Simulation summary

We ran r2SCAN+rVV10 on a Ni-for-Bi substitution in rhombohedral bismuth selenide and found that its shortest Ni–Se bond length, q = -1 is 2.57 Å and its Ni dopant offset from the lattice site at q = -1 is 0.25 Å.